| Formula | Case | Method | Remark | ΔEB(O 1s, initial state) with respect to the pristine-film O average [eV] | O 1s BE shift (initial state only, same atom, defective minus pristine) [eV] |
|---|---|---|---|---|---|
| amorphous In-Ga-Zn oxide (In:Ga:Zn = 3:1:2) | O atom (bonded to 2 In and 2 Zn; to 1 In and 3 Zn without the defect; 2.92 Å from the defect) at interstitial H (charge -1; as a hydroxyl; nearest metals In at 2.5 Å, In at 2.6 Å, Zn at 2.6 Å, Zn at 2.7 Å and Zn at 2.7 Å) | DFT-r2SCAN | not checked against measurements; a learned potential made the glass; metals trap two of the electrons, and in HSE06 such forms are almost never as stable as charge +1; includes a lasting rearrangement of the glass; without the cell's charged background, about 0.2 eV higher per unit of positive charge; with the core hole its sign may differ | -0.21 | -0.15 |
| non-crystalline In-Zn oxide of metal composition In:Zn = 1:2 | O atom (bonded to 1 In and 3 Zn; 2.96 Å from the defect) at an O vacancy holding one H (charge -1; as H on metal; the missing O was bonded to 2 In and 2 Zn; nearest metals In at 1.9 Å, Zn at 2.1 Å, Zn at 2.1 Å, In at 2.2 Å and Zn at 3.5 Å) | DFT-r2SCAN | not checked against measurements; a learned potential made the glass; it may ionize in a larger cell; metals trap two of the electrons, and in HSE06 such forms are almost never as stable as charge +1; without the cell's charged background, about 0.2 eV higher per unit of positive charge; with the core hole its sign may differ | -0.41 | -0.06 |
| non-crystalline In-Zn oxide of metal composition In:Zn = 2:1 | O atom (bonded to 4 In; 2.92 Å from the defect) at an O vacancy holding two H (charge +2; as one H on metal and a hydroxyl; the missing O was bonded to 2 In and 2 Zn; nearest metals Zn at 2.2 Å, In at 2.2 Å, Zn at 2.3 Å, In at 2.6 Å and In at 2.9 Å) | DFT-r2SCAN | not checked against measurements; a learned potential made the glass; includes a lasting rearrangement of the glass; without the cell's charged background, about 0.2 eV higher per unit of positive charge; with the core hole its sign may differ | -0.07 | -0.04 |
| non-crystalline Ga-Zn oxide of metal composition Ga:Zn = 1:2 | O atom (bonded to 1 Ga and 2 Zn; 3.34 Å from the defect) at an O vacancy (charge 0; the missing O was bonded to 1 Ga and 2 Zn; nearest metals Zn at 1.3 Å, Ga at 1.6 Å, Zn at 1.7 Å, Zn at 3.4 Å and Ga at 3.5 Å) | DFT-r2SCAN | not checked against measurements; a learned potential made the glass; with the core hole its sign may differ | 0.02 | -0.10 |
| a-InGaZnO (In:Ga:Zn = 2:1:1) | O atom (bonded to 3 In and 1 Ga; 3.55 Å from the defect) at interstitial H (charge +1; as a hydroxyl; nearest metals Ga at 2.3 Å, In at 2.6 Å, In at 2.8 Å, Ga at 3.1 Å and In at 3.2 Å) | DFT-r2SCAN | not checked against measurements; a learned potential made the glass; includes a lasting rearrangement of the glass; without the cell's charged background, about 0.2 eV higher per unit of positive charge; with the core hole its sign may differ | 0.18 | 0.06 |
| non-crystalline In-Ga oxide of metal composition In:Ga = 1:5 | O atom (bonded to 1 In and 2 Ga; 3.45 Å from the defect) at an O vacancy holding one H (charge -1; as H on metal; the missing O was bonded to 1 In and 2 Ga; nearest metals Ga at 1.3 Å, Ga at 2.0 Å, In at 2.2 Å, Ga at 3.5 Å and Ga at 3.6 Å) | DFT-r2SCAN | not checked against measurements; a learned potential made the glass; metals trap two of the electrons, and in HSE06 such forms are almost never as stable as charge +1; without the cell's charged background, about 0.2 eV higher per unit of positive charge; with the core hole its sign may differ | -0.59 | -0.32 |
| non-crystalline Ga-Zn oxide of metal composition Ga:Zn = 2:1 | O atom (bonded to 2 Ga and 1 Zn; 2.87 Å from the defect) at interstitial H (charge -1; as a hydroxyl; nearest metals Zn at 2.3 Å, Ga at 2.4 Å, Ga at 2.5 Å, Ga at 2.7 Å and Ga at 2.8 Å) | DFT-r2SCAN | not checked against measurements; a learned potential made the glass; metals trap two of the electrons; includes a lasting rearrangement of the glass; without the cell's charged background, about 0.2 eV higher per unit of positive charge; with the core hole its sign may differ | 0.02 | 0.23 |
| non-crystalline In-Zn oxide of metal composition In:Zn = 5:1 | O atom (bonded to 4 In; 2.44 Å from the defect) at an O vacancy holding one H (charge +1; as H on metal; the missing O was bonded to 4 In; nearest metals In at 2.0 Å, In at 2.4 Å, In at 2.5 Å, In at 2.7 Å and Zn at 3.1 Å) | DFT-r2SCAN | not checked against measurements; a learned potential made the glass; without the cell's charged background, about 0.2 eV higher per unit of positive charge; with the core hole its sign may differ | 0.19 | 0.43 |